First-principles data

We ran DFT (r2SCAN) on NiPt2Sc (P4/mmm) and found that its density of states within about 0.2 eV of the Fermi energy is 0.517 states/eV per atom, its Fermi velocity averaged over the Fermi surface is 3.696 10⁵ m/s, its spin polarisation in the vicinity of the Fermi level is -64.67 % and its highest spin magnetic moment among all atomic sites is 0.574 μ_B.